First-principles data

According to r2SCAN+rVV10//rev-vdW-DF2, the CCHCHCHCC + O → CCCHCHCC + OH reaction with all species adsorbed on Mo(321) (remark: the same calculation in rev-vdW-DF2 missed its lab check) has a barrier height from the separately adsorbed reactants of 1.70 eV. At the r2SCAN+rVV10//rev-vdW-DF2 level, cyclo[C(C(C)(CH3))CHCHC(CH3)CHCH]* + O* → cyclo[C(C(C)(CH3))CHCHC(CH2)CHCH]* + OH* on Ru(0001) (remark: the same calculation in rev-vdW-DF2 missed its lab check) shows a barrier height from the separately adsorbed reactants of 1.71 eV.